| compound | case | functional | remark | result |
|---|---|---|---|---|
| missing oxygen atom in an amorphous InGaZnO4 network quenched at 270 K/ps | realization no. 4 of the 168-atom cell | HSE06 (relaxed in HSE06) + transition-state theory with r²SCAN prefactors | a learned potential made the glass; not checked against measurements; corrected for the glass's own relaxation | activation energy of the defect diffusion coefficient, charge +2, 100–400 °C 1.79 eV; log₁₀(D₀ / cm² s⁻¹) for charge state +2, 100–400 °C -1.5 |
| H interstitial in amorphous In-Ga-Zn-O (In:Ga:Zn = 1:1:2) | realization no. 5 of the 162-atom cell | HISS + transition-state theory with r²SCAN prefactors | a learned potential made the glass; the activation energy is too high, to judge by measurements | activation energy of the defect diffusion coefficient, charge +1, 100–400 °C 1.32 eV; log₁₀(D₀ / cm² s⁻¹) for charge state +1, 100–400 °C -1.4 |
| V_O defect in amorphous In-Zn oxide, In/Zn = 1/1 | realization no. 4 of the 162-atom cell | r²SCAN + transition-state theory | a learned potential made the glass; not checked against measurements | activation energy of the defect diffusion coefficient, charge +2, 100–400 °C 1.30 eV; log₁₀(D₀ / cm² s⁻¹) for charge state +2, 100–400 °C -1.4 |
| interstitial H in amorphous Ga-Zn oxide (Ga:Zn = 1:5) | 150-atom sample no. 4 | HSE06 (relaxed in HSE06) + transition-state theory with r²SCAN prefactors | a learned potential made the glass; the activation energy is too high, to judge by measurements | activation energy of the defect diffusion coefficient, charge +1, 100–400 °C 1.03 eV; log₁₀(D₀ / cm² s⁻¹) for charge state +1, 100–400 °C -1.6 |
| O vacancy in amorphous In–Ga–Zn–O with a cation ratio In:Ga:Zn of 1:1:4 | sample-averaged | HSE06 (relaxed in HSE06) + transition-state theory with r²SCAN prefactors | a learned potential made the glass; not checked against measurements | activation energy of the defect diffusion coefficient, charge +2, 100–400 °C 1.54 eV |
| H interstitial in amorphous In-Ga-O (In:Ga = 2:1) | realization no. 4 of the 180-atom cell | HISS + transition-state theory with r²SCAN prefactors | a learned potential made the glass; the activation energy is too high, to judge by measurements | activation energy of the defect diffusion coefficient, charge +1, 100–400 °C 1.21 eV; log₁₀(D₀ / cm² s⁻¹) for charge state +1, 100–400 °C -1.7 |
| H interstitial in amorphous In-Ga-Zn-O (In:Ga:Zn = 3:1:2) | realization no. 4 of the 168-atom cell | HSE06 (relaxed in HSE06) + transition-state theory with r²SCAN prefactors | a learned potential made the glass; the activation energy is too high, to judge by measurements | activation energy of the defect diffusion coefficient, charge +1, 100–400 °C 1.23 eV; log₁₀(D₀ / cm² s⁻¹) for charge state +1, 100–400 °C -0.9 |
| H interstitial in amorphous In-Ga-O (In:Ga = 1:2) | realization no. 1 of the 180-atom cell | HSE06 + transition-state theory with r²SCAN prefactors | a learned potential made the glass; the activation energy is too high, to judge by measurements | activation energy of the defect diffusion coefficient, charge +1, 100–400 °C 1.44 eV; log₁₀(D₀ / cm² s⁻¹) for charge state +1, 100–400 °C -1.1 |
| interstitial H in amorphous Ga-Zn oxide (Ga:Zn = 1:1) | 162-atom sample no. 3 | HSE06 + transition-state theory with r²SCAN prefactors | a learned potential made the glass; the activation energy is too high, to judge by measurements; the highest saddle's energy is only estimated | activation energy of the defect diffusion coefficient, charge +1, 100–400 °C 1.33 eV; log₁₀(D₀ / cm² s⁻¹) for charge state +1, 100–400 °C -0.3 |
| O vacancy in amorphous In–Ga–Zn–O with a cation ratio In:Ga:Zn of 5:1:3 | realization no. 4 of the 168-atom cell | DD-PBE0 + transition-state theory with r²SCAN prefactors | a learned potential made the glass; not checked against measurements; corrected for the glass's own relaxation | activation energy of the defect diffusion coefficient, charge +2, 100–400 °C 1.73 eV; log₁₀(D₀ / cm² s⁻¹) for charge state +2, 100–400 °C -1.2 |
| O vacancy in amorphous In–Ga–Zn–O with a cation ratio In:Ga:Zn of 1:3:2 | realization no. 4 of the 168-atom cell | HISS + transition-state theory with r²SCAN prefactors | a learned potential made the glass; not checked against measurements; corrected for the glass's own relaxation | activation energy of the defect diffusion coefficient, charge +2, 100–400 °C 1.93 eV; log₁₀(D₀ / cm² s⁻¹) for charge state +2, 100–400 °C -0.6 |
| H interstitial in amorphous In-Ga-O (In:Ga = 1:1) | realization no. 3 of the 180-atom cell | HSE06 + transition-state theory with r²SCAN prefactors | a learned potential made the glass; the activation energy is too high, to judge by measurements | activation energy of the defect diffusion coefficient, charge +1, 100–400 °C 1.45 eV; log₁₀(D₀ / cm² s⁻¹) for charge state +1, 100–400 °C -0.6 |